{"formula": "CsKCl6", "sg": "P2/m", "xc": "r2SCAN+rVV10", "mean Bader charge (Cs) [e]": 0.88, "mean Bader charge (K) [e]": 0.89, "mean Bader charge (Cl) [e]": -0.30}